DFT results

ωB97M-V//r2SCAN+rVV10 with a CCSD(T) cluster correction predicts that the reaction CH3* + H* → CH4(g) (recombinative desorption) at the two atoms of one dimer (Ge-CH3 and Ge-H) on hydrogen-passivated (2×1) reconstruction of the silicon (001) surface, outside the reaction site (2.36 nm² slab cell) (remark: r2SCAN+rVV10 missed its lab check on barriers) has an E<sub>a</sub> of 2.74 eV and a reverse activation energy from the adsorbed products of 1.67 eV.
DFT-LDA gives wurtzite Al0.83Sc0.17N with Y on 12.5% of the cation sites (stress-free, one quasi-random Al34Sc8Y6N48 cell, single domain) (remark: not checked against measurements) an elastic stiffness coefficient c11 (Voigt notation) of 288 GPa, an elastic stiffness coefficient c12 (Voigt notation) of 154 GPa, an elastic stiffness coefficient c13 (Voigt notation) of 132 GPa, an elastic stiffness coefficient c33 (Voigt notation) of 214 GPa and an elastic stiffness coefficient c44 (Voigt notation) of 93 GPa.
PBEsol + harmonic transition-state theory on rescaled r2SCAN geometries and vibrations predicts that B migration by the interstitial mechanism in RuSi in Pm-3m (under 1 bar each of B2H6 and H2, as if the solution stayed dilute and no compound formed) (remark: not checked against measurements) has a log₁₀[Φ/(atoms m⁻¹ s⁻¹)] at 100 °C of -28.4, a log₁₀[Φ/(atoms m⁻¹ s⁻¹)] at 400 °C of -3.3 and a log₁₀[Φ/(atoms m⁻¹ s⁻¹)] at 800 °C of 8.5.
PBE0-D3(BJ)//ωB97X-D3(BJ) predicts that the homogeneous gas reaction in which SiH<sub>2</sub>I<sub>2</sub> and BH<sub>3</sub> swap ligands to yield SiH<sub>3</sub>I and BH<sub>2</sub>I (remark: not checked against measurements) has an activation enthalpy ΔH‡ at 298 K for the singlet pathway from isolated reactants of 16.3 kJ mol⁻¹.
rev-vdW-DF2 predicts that adsorbed H atom on C<sub>6</sub>H<sub>6</sub>-precovered Mo(110), C<sub>6</sub>H<sub>6</sub> precoverage 1.1 × 10¹⁴ cm⁻² (simulation cell of 1.75 nm² in the surface plane) (remark: this method missed its lab check on clean surfaces; the clean surface's cell may differ in width) has a coverage-induced change in adsorption energy from the clean surface (positive if weaker) of -0.02 eV.
PBEsol + Landauer transport predicts that the (11-22) symmetric tilt grain boundary about the [1-100] axis in hcp Hf (remark: the same calculation in r2SCAN missed its lab check) has a RA product of 3.12 fΩ m², a mean electron reflection probability of 62.8 % and a Landauer conductance per unit cross-sectional area of 0.2011 ×10¹⁵ S/m².
PBE0-D3(BJ)/SMD//B3LYP-D4 predicts that the reaction in which H<sub>2</sub>SO<sub>4</sub> cleaves the Ti–N bond of Ti(OH)<sub>3</sub>-NHTi(OH)<sub>3</sub>, a model fragment of an oxidised titanium nitride surface, in an aqueous medium (3 additional explicit water molecules, 1 M preassociated etchant, incoming ligand binds to the metal first) (remark: this method missed its lab check; no saddle was found, so a constrained structure stands in for it; includes the metal's uptake of water; the metal may hold too few waters; forms with a further bridge, which can be much lower, were left out) has a ΔG(separated reactants → Ti-N cleavage TS3) at 25 °C of -47.9 kJ mol⁻¹.
HSE06 on r2SCAN+rVV10 geometries predicts that HfO<sub>2</sub> (polar orthorhombic Pca2₁) doped with Al on 6.25% of the cation sublattice and charge-balanced by vacancies on 1.56% of O sites ((111) epitaxial film, biaxial strain of 0%, alloy modelled by one Hf<sub>30</sub>Al<sub>2</sub>O<sub>63</sub> SQS, spatially uniform switching via a tetragonal structure) (remark: not checked against measurements; the tetragonal structure is distorted) has a ferroelectric switching barrier of 45.9 meV per formula unit.
DFT (PBEsol) gives RP-structured Sr<sub>5</sub>Ti<sub>4</sub>O<sub>13</sub> ((001) film at 0% biaxial strain, space group Ccc2, the ideal Ruddlesden-Popper cell's axes a ≤ b, single domain at 0 K and fixed strain) (remark: the same calculation in r2SCAN+rVV10 missed its lab check; functionals disagree on whether it's polar; the cell is polar, so this may be a frozen ferroelectric's response) a large-signal out-of-plane permittivity over ±1 MV/cm of 50.9, a P<sub>ind</sub> normal to the film (E = 1 MV/cm) of 4.42 μC cm⁻² and a stored energy density at an out-of-plane field of 1 MV/cm of 2.20 J/cm³.
HSE06 ΔSCF on r2SCAN+rVV10 geometries predicts that an F atom (bonded to Ga) of intact adsorbed GaF3 on α-cristobalite SiO2(101) with 4.9 single silanols per nm² (coverage 0.61 per nm²) (remark: not checked against measurements) has a F 1s BE shift (reference: F attached to Ga in GaF<sub>3</sub> vapor) of -1.89 eV.
DD-PBE0 predicts that an interstitial O<sub>2</sub> in amorphous InGaZnO_x (In:Ga:Zn = 5:1:6) (remark: a learned potential made the glass; not checked against measurements, and a related check on crystals missed) has a standard deviation over sites beside voids of the effective correlation energy U of 0.34 eV.
DD-RSH-CAM gives interstitial W in alpha-Ga2O3 in R-3c (remark: a lower state may be missing; spin-orbit coupling matters here, and is left out; less sure for a partly filled d or f shell; an unsure finite-size correction; the host's gap may be too wide; this method missed its lab check) a (6+/5+) defect level above the top of the valence band of 2.78 eV and a (6+/5+) defect level below the bottom of the conduction band of 3.12 eV.
rev-vdW-DF2 gives the elementary step *SiH<sub>2</sub>I → *SiHI + *H on the Si/Ti-terminated (131) facet of TiSi<sub>2</sub> (C54 structure, a < b < c) (remark: this method missed its lab check; the barrier may be too low, as DFT didn't follow the whole path) an E<sub>TS</sub> − E<sub>IS</sub>, with the adsorbed reactant as initial state of 0.56 eV.
transition-state theory on r2SCAN+rVV10 predicts that bis(ethylcyclopentadienyl)ruthenium adsorbed on a full inhibitor layer of butanethiol (bound by BuSH → C4H9* + S* + ½ H2; 2.7 per nm²), less one molecule per cell, on clean tungsten (110) surface (lateral cell area 1.48 nm², under 10 Pa of gas) (remark: not checked against measurements; with estimated vibrations) has a log10 θ<sub>eq</sub> of the intact molecule at 250 °C, neglecting reactions of 0.0.
r2SCAN meta-GGA predicts that an O atom (bonded to 3 Ga; to 1 In and 3 Ga without the defect; 2.81 Å from the defect) at an O vacancy holding one H (charge -1; as H on metal; the missing O was bonded to 1 In and 2 Ga; nearest metals Ga at 1.7 Å, In at 1.8 Å, Ga at 2.3 Å, Ga at 3.2 Å and Ga at 3.3 Å) in amorphous In-Ga-Zn oxide (In:Ga:Zn = 1:4:1) (remark: not checked against measurements; a learned potential made the glass; metals trap two of the electrons, and in HSE06 such forms are almost never as stable as charge +1; without the cell's charged background, about 0.2 eV higher per unit of positive charge; with the core hole its sign may differ) has an O 1s BE shift (initial state only) vs. mean O BE of the defect-free film of 0.08 eV and an O 1s BE shift (initial state only, same atom, defective minus pristine) of -0.06 eV.
LAK ΔSCF on r2SCAN geometries predicts that a Zn atom (neighbours O at 1.90, 2.00, 2.02 and 2.04 Å; nearest metal Zn at 2.97 Å) in amorphous InGaZnO_x (In/Ga/Zn molar ratio 1/3/6) (undefected host, quenched structure no. 1) (remark: not checked against measurements; a learned potential made the glass) has a Zn 2p XPS binding energy shift vs. the mean over Zn atoms in the defect-free film of -0.09 eV.